Simulation summary

formula & symmetry & method & calculated E_gap [eV] \\
\hline
CaPtSn₂Si & I4mm, tetragonal & HISS & 0.00 \\